Simulation summary

the gas-phase dissociative ionization e⁻ + SiMe3(dmp) → SiMe2(dmp) + CH3⁺ + 2 e⁻ (dmp: 3-dimethylaminopropyl) was studied in r2SCAN-D4//ωB97X-D3(BJ) (remark: not checked against measurements), where its thermodynamic threshold energy at 0 K equals 13.72 eV.
Within PBEsol on r2SCAN geometries, slip by 1/3[2-1-10] on (0001) in SiC (P63mc) (4H polytype, in the shuffle set, with 2×10²⁰ free electrons per cm³) (remark: not checked against measurements) is found to have an unstable stacking-fault energy, relaxed only along the normal of 3799 mJ/m².
Within transition-state theory on r2SCAN+rVV10, an Mo self-adatom at a close-packed step on Mo(110), Sn impurities filling alternate edge positions (remark: this method missed its lab check on barriers; the adatom is metastable, as it's lower once it enters or rearranges the surface; the slab's magnetism may be an artefact; the added element's arrangement is assumed) is found to have an edge-diffusion jump rate per path along the base of the step at 25 °C of 0.041 s⁻¹, an edge-diffusion jump rate per path along the base of the step at 100 °C of 23 s⁻¹, an edge-diffusion jump rate per path along the base of the step at 250 °C of 31000 s⁻¹ and an edge-diffusion jump rate per path along the base of the step at 400 °C of 1.7e+06 s⁻¹.
A C atom (bonded to 3 H and O) of gaseous methoxytrimethylsilane (SiMe3(OMe)) (isolated molecule) was studied in RPBE ΔSCF on r2SCAN+rVV10 geometries, where its C 1s XPS binding energy on the vacuum scale with single-line experimental calibration equals 292.02 eV and its ΔE_B(C 1s) relative to C bound to 4 H in CH4(g) equals 1.18 eV.
SiCl3OCH3* on Si-terminated NbSi2(10-12) was studied in rev-vdW-DF2, where its ΔZPE_ads equals 0.01 eV, its adsorbate net charge from Bader charge analysis equals -0.05 e, its work-function difference between the surface with and without the adsorbate, one adsorbate per 1.53 nm² equals -0.12 eV and its highest harmonic vibrational frequency of the adsorbate equals 3027 1/cm.
Within r2SCAN+rVV10, rutile TiO2 ((101) film clamped to the lattice of MoO2, space group P1, the ideal rutile cell's axes) (remark: this method missed its lab check; r2SCAN+rVV10 missed a lab check of how strain shifts anatase's soft mode; undoped rutile TiO2 comes out much too soft) is found to have a soft-mode frequency ω_s in the a direction of 109 1/cm, a soft-mode frequency (E ∥ b) of 97 1/cm, a c-axis soft-mode frequency of 109 1/cm, a soft-mode fraction of the ionic dielectric constant along a of 0.62, a soft-mode fraction of the ionic dielectric tensor component ε_ion,bb of 0.19 and a soft-mode share of the c-axis lattice permittivity of 0.23.
Within PBEsol, Al substituting for Co at the coincidence interface of Si-terminated CoSi2(111) with Ru(0001) (one solute atom per 0.86 nm², matched at 7:13 surface cells, rotated by 5.2°, Ru strained by 2% and 2%) (remark: not checked against measurements; an idealized interface, with no sites tried inside the Ru) is found to have an E_seg,min (from a substitutional site in bulk CoSi2, negative if bound) of -1.96 eV.
Within PBE0-D3(BJ)/SMD//B3LYP-D4, the aqueous Si–Ge oxidation reaction between H2O2 and the SiF3–GeH3 molecular cluster model of SiGe (3 more waters included explicitly, 1 mol dm⁻³ etchant, oxidation proceeds stepwise) (remark: this method missed its lab check) is found to have a ΔG of the reactant complex vs. separated reactants (25 °C) of 31.4 kJ mol⁻¹, a Gibbs free energy of the first transition state (Si-O bond formation and H transfer) relative to the separated reactants at 25 °C of 35.4 kJ mol⁻¹, a Gibbs free energy change for forming the intermediate adduct from the separated reactants at 25 °C of 31.1 kJ mol⁻¹, a ΔG(TS2) vs. separated reactants (Ge–O forming, Si–Ge and O–O breaking, H transfer, 25 °C) of 46.5 kJ mol⁻¹ and a relative Gibbs energy of the post-reaction complex (25 °C, separated reactants as zero) of -434.3 kJ mol⁻¹.
Within r2SCAN+rVV10, the etch step (*Ge)2(*GeCl)GeCl + HCl(g) → (*Ge)2GeCl2 + *GeHCl (HCl breaking the Ge-Ge dimer bond) on Ge(100)-(2×1) slab fully Cl-capped at the dimers, one Cl per dimer atom (1.28 nm² slab cell) (remark: not checked against measurements) is found to have an energy of adsorption before the reaction step (negative if bound) of -0.15 eV and an E(product) − E(separated reactants) of 0.10 eV.
P_N in GaN (charge +1, spin 1/2, about C1 symmetry, nucleus: N with 4 Ga at 1.93 to 1.97 Å, 3.2 Å from the atom with the most spin) was studied in DD-PBE0 on HSE06 geometries, where its ¹⁴N Fermi contact hyperfine constant equals 5.68 MHz, its dipolar hyperfine coupling T of ¹⁴N (A∥ = A_iso + 2T) equals 4.66 MHz and its ∫(ρ↑ − ρ↓) dV over the atom's Voronoi cell equals 0.087 electrons.
A Ga atom (with a share of the trapped electrons; neighbours O at 1.88, 1.90 and 1.94 Å; nearest metal Ga at 2.36 Å; 1.5 Å from the defect) at an O vacancy (charge 0; the missing O was bonded to 3 Ga; nearest metals Ga at 1.5 Å, Ga at 1.7 Å, Ga at 2.7 Å, Zn at 3.1 Å and Zn at 3.2 Å) in amorphous Ga-Zn-O with Ga:Zn = 1:1 was studied in HSE06 ΔSCF on r2SCAN geometries (remark: not checked against measurements; a learned potential made the glass), where its gallium 2p core-level binding energy minus its mean value in the film without defects equals -0.31 eV.
Vacancy-mediated Co diffusion in AlNi (Pm-3m) (substitutional on the Al site, paired with an Al vacancy, chemical potentials limited by the elemental phases or spontaneous vacancy formation, competing compounds neglected) was studied in r²SCAN (remark: this method missed its lab check; an upper bound; diffusion in real samples may be far faster), where its Q with thermal equilibrium vacancies (Ni-rich limit) equals 3.15 eV and its Q with thermal equilibrium vacancies (Al-rich limit) equals 4.21 eV.
A top La atom (originally bonded to 9 F) carrying 3 Me2amd (the surface has 3 F fewer; Me2amd = N,N'-dimethylacetamidinate) on LaF3(0001) (1.33 nm² cell) was studied in r2SCAN+rVV10 (remark: a state may be metastable; crowded by its periodic images), where its Bader charge on La equals 2.34 e, its total net charge on the ligands (Bader) equals -1.99 e, its outward displacement of the La atom equals 0.38 Å, its d_min(La–surface) equals 2.45 Å and its remaining back-bond count of the La atom to the surface equals 7.
The etch step *NH + HF(g) → F (on 1 Al) + *NH-H (HF splitting its H-F bond) on AlN(10-10), with one F on each top Al and one H on each top N (0.93 nm² cell) was studied in transition-state theory on r2SCAN+rVV10 (remark: not checked against measurements), where its decadic logarithm of the barrier-crossing frequency per vacant site in s⁻¹ from the gas at 1 Torr and 25 °C equals -16.3, its decadic logarithm of the barrier-crossing frequency per vacant site in s⁻¹ from the gas at 1 Torr and 250 °C equals -8.4, its decadic logarithm of the barrier-crossing frequency per vacant site in s⁻¹ from the gas at 1 Torr and 600 °C equals -4.1, its log10(k/s⁻¹) for barrier crossing from the adsorbed state at 25 °C equals -15.5, its log10(k/s⁻¹) for barrier crossing from the adsorbed state at 250 °C equals -3.9 and its log10(k/s⁻¹) for barrier crossing from the adsorbed state at 600 °C equals 2.3.
Within r2SCAN-D4//ωB97X-D3(BJ), the Cl-loss channel forming LaCl2(NH3)⁻ in DEA to gaseous LaCl3(NH3) (remark: not checked against measurements) is found to have a thermodynamic threshold energy at 0 K of 4.73 eV.
C migration by the interstitial mechanism in cubic Y2O3 (Ia-3) (path: the lowest for long-range travel, charge +4) was studied in r²SCAN (remark: a rival form or path lies close; not checked against measurements), where its ΔV_m (> 0 if the migration barrier rises under compression) equals -3.2 Å^3, its biaxial strain sensitivity of the activation energy for migration, (001) plane, tension positive, signed minimum over orientations equals -61 meV/%, its rate of change of the diffusion barrier with equibiaxial tensile strain in the (001) plane, highest value over orientations equals 81 meV/%, its smallest signed change in migration barrier per unit tensile strain over all orientations, uniaxial stress along [110] equals -44 meV/% and its maximum strain derivative of the migration barrier over orientations, uniaxial stress along [110] (tensile strain positive) equals 86 meV/%.